{"compound": "TaC", "system": "film with its surfaces parallel to the (11-20) planes, about 8 Å thick, with W for the outermost Ta", "method": "AM05", "calculated band-gap energy [eV]": 0.00}
{"compound": "ordered NiSe0.5S0.5", "space_group": "P-6m2", "method": "RPBE", "calculated band-gap energy [eV]": 0.00}
{"compound": "ordered AlP0.75As0.25 (11-20)", "space_group": "R3m", "system": "7.9 Å film", "method": "HSE06+D3(BJ)", "calculated band-gap energy [eV]": 2.05}
{"compound": "SrEuSiGe3", "space_group": "Imm2", "method": "DFT-PBEsol", "calculated band-gap energy [eV]": 0.00}
{"compound": "GaF3", "space_group": "R-3c", "system": "(10-10) surface, 7.2 Å film", "experiment": "bulk GaF3 (R-3c): band gap = 9.8 eV", "method": "DFT-PBE", "calculated band-gap energy [eV]": 3.69}
{"compound": "In3GaSe4", "space_group": "Cm", "method": "HSE06@PBE", "calculated band-gap energy [eV]": 0.87}
{"compound": "anticotunnite Na2S (010)", "system": "10.8 Å film", "method": "hybrid DFT (HSE06)", "calculated band-gap energy [eV]": 2.72}
{"compound": "HfNbO4", "space_group": "Pmmn", "system": "(100) surface, 7.1 Å film", "method": "DFT-PBE", "remark": "doubtful: the gap is so narrow that the bands may be crossed or inverted", "calculated band-gap energy [eV]": 0.09}